First-principles data

With r²SCAN, we obtain for Bi2GaS6Sc in Pm an electron band mass of 0.46 m_0.
With r2SCAN+SOC, we obtain for Ba2S4SrZn in P2/m an electron band mass of 0.26 m_0.
With r²SCAN, we obtain for Cl5Fr2K3 in C2/m an electron band mass of 0.42 m_0.
With r²SCAN, we obtain for Cl2Pb3S2 in C2/m an electron band mass of 0.34 m_0.